MS2 gives tetragonal Si2GeC (P-4m2, no. 115) (remark: doubtful: the cell and its end members may not have kept one structure) a ΔE_mix vs. F-43m SiGe and F-43m SiC of 439.0 meV per atom.